Simulation summary

compound  case  theory  remark  result
OCHNCO/Cu(111) adsorption system  -  rev-vdW-DF2  -  change in zero-point vibrational energy (ZPVE) upon adsorption 0 eV; q_Bader(ads) -0.77 e; Δφ on adsorption at 0.9 nm² per adsorbate 0.13 eV; top harmonic vibrational frequency of the adsorbed species 2974 cm-1
clean Ir(111)  C atom (bonded to H, O and 2 C) of intact adsorbed iPrOH, 0.98 nm⁻² coverage  RPBE ΔSCF on r2SCAN+rVV10 geometries  not checked against measurements  core-level C 1s binding-energy shift (relative to C bonded to H, O and 2 C in gaseous iPrOH, after adding the adsorbate-free surface's work function) -0.85 eV
a-InGaZnO (In:Ga:Zn = 5:1:3)  O atom (bonded to 4 Zn; 3.06 Å from the defect) at an O vacancy (charge 0; the missing O was bonded to 2 In and 2 Zn; nearest metals Zn at 1.7 Å, Zn at 1.8 Å, In at 2.4 Å, In at 2.7 Å and Zn at 2.7 Å)  LAK on r2SCAN geometries  such values missed their lab check; a learned potential made the glass  ¹⁷O quadrupolar coupling constant C_Q 2.45 MHz
aqueous cleavage of the Si-O bond of Si(OH)2-O in the ring Si(OH)2O(Si(OH)2O)2 (a cluster model of strained SiO2) by HF  plus 3 explicit H2O, etchant conc. 1 M, proceeding associatively  B3LYP-D4/C-PCM  this method missed its lab check  free energy difference at 25 °C between the two points that fix the ωB97M-V barrier (upper minus lower) 40.3 kJ mol⁻¹
clean Mo(110)  reaction [C6H5N]H* + ZnEt2 → [C6H5N]ZnEt* + C2H6 (ZnEt2 = diethylzinc) at a full inhibitor layer of aniline (bound by aniline → C6H6N* + ½ H2; 2.6 per nm²), 1.54 nm² periodic slab model  r2SCAN+rVV10  -  Bader partial charge on the reacting N atom in the transition-state structure -1.31 e; Bader partial charge on the reacting H atom in the transition-state structure 0.33 e; Bader partial charge on the reacting Zn atom in the transition-state structure 0.93 e; Bader partial charge on the reacting C atom in the transition-state structure -0.35 e
amorphous Si3N4 with surface densities of 4.3 NH2 and 4.3 NH per nm²  reaction Ru(dmbd)(CO)3 → Ru(dmbd)(CO)2* + CO (Ru(dmbd)(CO)3 = tricarbonyl(2,3-dimethylbutadiene)ruthenium), 1.16 nm² surface unit cell, gas-phase pressure of 10 Pa  transition-state theory on rev-vdW-DF2//r2SCAN+rVV10  this method missed its lab check on sticking probabilities; its edge-sharing tetrahedra may be unusually reactive; one patch of a glass that a learned potential made; the slab has a lower form  log10 of the site-normalised net rate (s⁻¹) at 150 °C, parallel reactions not considered -13.3; log10 of the site-normalised net rate (s⁻¹) at 250 °C, parallel reactions not considered -10.9; log10 of the site-normalised net rate (s⁻¹) at 350 °C, parallel reactions not considered -9.2; log10 of the site-normalised net rate (s⁻¹) at 450 °C, parallel reactions not considered -7.9
a-InGaZnO (In:Ga:Zn = 5:1:6)  In atom (bonded to 5 O; to 4 O without the defect; 3.22 Å from the defect) at interstitial H (charge -1; as a hydroxyl; nearest metals Zn at 2.4 Å, Ga at 2.5 Å, Zn at 2.6 Å, In at 2.8 Å and In at 3.0 Å)  LAK on r2SCAN geometries  such values missed their lab check, which had only other elements; a learned potential made the glass; it may ionize in a larger cell; metals trap two of the electrons, and in HSE06 such forms are almost never as stable as charge +1  ¹¹⁵In quadrupolar coupling constant C_Q 198 MHz
surface reaction CH2C(O)O_ads → CH2_ads + CO2_ads over Ni(111)  -  harmonic transition-state theory on rev-vdW-DF2  this method missed its lab check on barriers  base-10 logarithm of the forward reaction rate constant in s⁻¹ at 200 °C 7.4; base-10 logarithm of the forward reaction rate constant in s⁻¹ at 300 °C 8.5; base-10 logarithm of the forward reaction rate constant in s⁻¹ at 400 °C 9.2; log10 of the reverse rate constant in s⁻¹ at 300 °C, per site at unit coverages 5.8
β-carborundum  Cl_{C} center, 3C polytype, charge +2, spin 1/2, about Td symmetry, nucleus: C with 4 Si at 1.88 to 1.89 Å, 5.25 Å from the atom with the most spin, mean of 4 alike  DD-PBE0 on HSE06 geometries  the cell is far too small for this state  A_iso(¹³C) 11.4 MHz; dipolar ¹³C hyperfine coupling constant T (A∥ = a_iso + 2T) 0.02 MHz; integrated spin magnetization in the atom's Voronoi volume 0.002 electrons
AlN(0001) surface with three F atoms per four surface Al atoms  surface Al atom (bonded to 3 N and F; 1.8 Å below the adsorbate-free surface's top heavy atom) beside reacted AlCl3 (split into AlCl2 (on Al and F) and Cl (on Al)), 1.00 nm⁻² coverage  PBEsol ΔSCF on r2SCAN+rVV10 geometries  its lab check passed, but had no case like this; the slab has an unscreened polarization field; the slab's own field lowers the top's lines by roughly 0.55 eV against the substrate's; other products may be lower  Al 2p3/2 binding energy shift relative to the substrate peak 0.85 eV
amorphous In-Ga-Zn oxide (In:Ga:Zn = 10:1:1)  O atom (bonded to 2 In and 1 Ga; 3.04 Å from the defect) at interstitial H (charge -1; as H on metal; nearest metals In at 1.9 Å, In at 2.3 Å, In at 2.9 Å, Ga at 3.1 Å and Ga at 3.4 Å)  LAK on r2SCAN geometries  such values missed their lab check; a learned potential made the glass; usually not the lowest form at this charge  ¹⁷O quadrupolar coupling constant C_Q 4.38 MHz
the reaction CH3Cl* → CH3* + Cl* on N-terminated ε-TaN(10-11)  -  harmonic transition-state theory on optB88-vdW//rev-vdW-DF2  the same calculation in rev-vdW-DF2 missed its lab check on barriers  base-10 logarithm of the forward reaction rate constant in s⁻¹ at 200 °C 12.5; base-10 logarithm of the forward reaction rate constant in s⁻¹ at 300 °C 12.7; base-10 logarithm of the forward reaction rate constant in s⁻¹ at 400 °C 12.9; log10 of the reverse rate constant in s⁻¹ at 300 °C, per site at unit coverages -10.4; log10 of the reaction probability per gas-surface collision at 300 °C 0.0